Calculated properties

1. tetragonal Ti-Cu-In compound Ti$_{2}$CuIn [P4/mmm]: r²SCAN average Bader volume of Ti 12.5 Å3, average Bader volume of Cu 18.3 Å3, average Bader volume of In 23.7 Å3
2. CaLa2Ru [C2/m]: r²SCAN average Bader volume of Ca 21.6 Å3, average Bader volume of La 34.7 Å3, average Bader volume of Ru 37.8 Å3